Calculations on a Xe atom (no bond to the surface) of reacted XeF2 (split into Xe (with no bond to the surface), F (on Ge) and F (on Si)) on Si₀.₅Ge₀.₅(100) with Si–OH and Ge–H on every dimer, alternating sides along the dimer row (adsorbate coverage of 0.82 per nm²) with r2SCAN+rVV10 (remark: one random arrangement of the alloy; other products may be lower) yield a z − z(top heavy atom of the adsorbate-free surface) of 2.3 angstrom.
With r2SCAN+rVV10, we obtain for an F atom (bonded to Ti of the surface; F-surface Ti 1.95 Å) of reacted NF3 (split into NO (with O from the slab, with no bond to the surface) and 3 × F (on Ti)) on pristine (101) facet of anatase TiO₂ (adsorbate coverage of 0.86 per nm²) (remark: other products may be lower) a z − z(top heavy atom of the adsorbate-free surface) of 1.2 angstrom.